Calculated properties

LDA predicts that In5GaAsP3Sb2 (P1) has a mixing enthalpy with respect to C222 In5GaP4Sb2 and C222 In5GaAs4Sb2 of 1.216 meV per atom.
LDA predicts that In5GaAs2P2Sb2 (C2) has a mixing enthalpy with respect to C222 In5GaP4Sb2 and C222 In5GaAs4Sb2 of 0.196 meV per atom.